Calculated properties

tetragonal Ta4RePt2 (space group I4/mmm, No. 139)
functional: DFT-PBEsol
mass density: 18.70 g/cm³
energy relative to the most stable decomposition products: 59 meV atom⁻¹
DOS at the Fermi level: 0.47 per eV per atom

monoclinic YBiO4 (space group P2/c, No. 13)
functional: G0W0 from r²SCAN (with r²SCAN's spin-orbit coupling added)
theoretical spin-orbit-corrected G0W0 minimum direct gap: 2.34 eV
theoretical direct QP gap minus fundamental QP gap (G_0W_0, SOC included): 0.06 eV